DFT results

## a-Si3N4 surface bearing 4.3 NH2 groups and 4.3 NH groups per nm², reaction [C5H9O2]* + MoCl5 → Cl* + [C5H9O2]MoCl4 at a full inhibitor layer of pivalic acid (bound by tBuCOOH + NH2* → C5H9O2* + NH3; 3.4 per nm²), less one molecule per cell,, lateral cell area: 1.16 nm²
optB88-vdW//r2SCAN+rVV10 results
remark: not checked against measurements; its edge-sharing tetrahedra may be unusually reactive; one patch of a glass that a learned potential made; the slab has a lower form
transition-state level, with the zero of energy at the separated reactants: 1.52 eV
barrier height measured from the adsorbed state: 2.82 eV
energy change of reaction from isolated reactants to adsorbed products: -0.73 eV
E(separated products) − E(separated reactants): 0.08 eV

## clean Ru(0001), reaction Hf(MeCp)2Me(OMe) → Hf(MeCp)2(OMe)* + Me* (Hf(MeCp)2Me(OMe) = methoxo(methyl)bis(methylcyclopentadienyl)hafnium) at a full inhibitor layer of ethanol (bound by EtOH → C2H5O* + ½ H2; 5.7 per nm²), lateral cell area: 1.57 nm²
rev-vdW-DF2//r2SCAN+rVV10 results
remark: not checked against measurements; an unconfirmed saddle; the inhibitors move aside, over an unknown barrier
transition-state level, with the zero of energy at the separated reactants: 2.03 eV
barrier height measured from the adsorbed state: 2.56 eV
TS energy on the inhibited surface relative to that on the uninhibited surface, each at its best site: 3.24 eV

## a-SiO2 with a surface OH coverage of 4.1 per nm², reaction O-H* + MoCl5 → O-MoCl4* + HCl at a full inhibitor layer of bis(dimethylamino)dimethylsilane (bound by SiMe2(NMe2)2 + H* → SiC4H12N* + C2H7N; 2.1 per nm²), lateral cell area: 1.45 nm²
HSE06-D3(BJ)//r2SCAN+rVV10 results
remark: not checked against measurements; its electronic state is in doubt; one patch of a glass that a learned potential made; the slab has a lower form
transition-state level, with the zero of energy at the separated reactants: 0.37 eV
barrier height measured from the adsorbed state: 1.30 eV
TS energy on the inhibited surface relative to that on the uninhibited surface, each at its best site: 0.87 eV
energy change of reaction from isolated reactants to adsorbed products: 0.29 eV

## bare W(110), reaction [Cl]* + Hf(NMe2)4 → NMe2* + [Cl]Hf(NMe2)3 (Hf(NMe2)4 = tetrakis(dimethylamido)hafnium) at a full inhibitor layer of chlorotrimethylsilane (bound by SiMe3Cl → SiC3H9* + Cl*; 2.0 per nm²), 1.48 nm² cell
r2SCAN+rVV10 results
remark: not checked against measurements; from a constrained structure, not a true saddle
transition-state level, with the zero of energy at the separated reactants: 0.34 eV
barrier height measured from the adsorbed state: 1.29 eV

## clean Cu(111), reaction Hf(NMe2)4 → Hf(NMe2)3* + NMe2* (Hf(NMe2)4 = tetrakis(dimethylamido)hafnium) at a full inhibitor layer of diethyl sulfide (bound by Et2S → C4H9S* + ½ H2; 2.7 per nm²), lateral cell area: 1.48 nm²
rev-vdW-DF2//r2SCAN+rVV10 results
remark: not checked against measurements; from a constrained structure, not a true saddle; the inhibitors move aside, over an unknown barrier
transition-state level, with the zero of energy at the separated reactants: 0.79 eV
barrier height measured from the adsorbed state: 1.43 eV

## amorphous Al2O3 with 7.2 OH per nm², reaction [CH3O3S]* + MoCl5 → Cl* + [CH3O3S]MoCl4 at a full inhibitor layer of methanesulfonic acid (bound by MeSO3H + OH* → CH3SO3* + H2O; 3.6 per nm²), less one molecule per cell,, 1.11 nm² cell
rev-vdW-DF2//r2SCAN+rVV10 results
remark: not checked against measurements; from a constrained structure, not a true saddle; one patch of a glass that a learned potential made; the slab has a lower form
transition-state level, with the zero of energy at the separated reactants: -0.02 eV
barrier height measured from the adsorbed state: 0.89 eV

## a-HfO2 with a surface OH coverage of 6.7 per nm², reaction O-H* + MoO2Cl2 → O-MoO2Cl* + HCl at a full inhibitor layer of (dimethylamino)trimethylsilane (bound by SiMe3(NMe2) + H* → SiC3H9* + C2H7N; 2.5 per nm²), lateral cell area: 1.19 nm²
optB88-vdW//r2SCAN+rVV10 results
remark: not checked against measurements; an unconfirmed saddle; one patch of a glass that a learned potential made
transition-state level, with the zero of energy at the separated reactants: -0.29 eV
barrier height measured from the adsorbed state: 0.80 eV
TS energy on the inhibited surface relative to that on the uninhibited surface, each at its best site: 0.68 eV

## amorphous Ta2O5 with 4.7 OH per nm², reaction [C4H12NSi]* + Ru(tmm)(CO)3 → [C4H12NSi]Ru(tmm)(CO)2* + CO (Ru(tmm)(CO)3 = tricarbonyl(trimethylenemethane)ruthenium) at a full inhibitor layer of bis(dimethylamino)dimethylsilane (bound by SiMe2(NMe2)2 + H* → SiC4H12N* + C2H7N; 3.1 per nm²), less one molecule per cell,, 1.27 nm² cell
HSE06-D3(BJ)//r2SCAN+rVV10 results
remark: not checked against measurements; an unconfirmed saddle; one patch of a glass that a learned potential made; the slab has a lower form
transition-state level, with the zero of energy at the separated reactants: 1.53 eV
barrier height measured from the adsorbed state: 2.08 eV

## Cu2O(100) with 5.6×10¹⁴ cm⁻² bridging OH (copper native oxide model), reaction O-H* + Hf(NMe2)4 → O-Hf(NMe2)3* + HNMe2 (Hf(NMe2)4 = tetrakis(dimethylamido)hafnium) at a full inhibitor layer of bis(dimethylamino)dimethylsilane (bound by SiMe2(NMe2)2 + H* → SiC4H12N* + C2H7N; 1.4 per nm²), lateral cell area: 1.43 nm²
HSE06-D3(BJ)//r2SCAN+rVV10 results
remark: not checked against measurements; an unconfirmed saddle
transition-state level, with the zero of energy at the separated reactants: -0.48 eV
barrier height measured from the adsorbed state: 0.52 eV

## clean Mo(110), reaction Hf(NMe2)4 → Hf(NMe2)3* + NMe2* (Hf(NMe2)4 = tetrakis(dimethylamido)hafnium) at a full inhibitor layer of butanethiol (bound by BuSH → C4H9S* + ½ H2; 5.9 per nm²), lateral cell area: 1.54 nm²
r2SCAN+rVV10 results
remark: not checked against measurements; a surface atom is drawn up, over an unknown barrier; from a constrained structure, not a true saddle
transition-state level, with the zero of energy at the separated reactants: 6.86 eV
barrier height measured from the adsorbed state: 7.47 eV
TS energy on the inhibited surface relative to that on the uninhibited surface, each at its best site: 10.06 eV